DFT results

Tl2InH3F6 in C2/m by hybrid DFT (HSE06) (remark: doubtful: it includes the strain energy of another functional's geometry) → formation energy referenced to the R-3m phases of TlHF2 and InHF2 -0.158 meV per atom